Calculated properties

## CeCoSb2 [P4/nmm], (101) surface, 7.8 Å film
DFT-PBEsol results
work function: 4.26 eV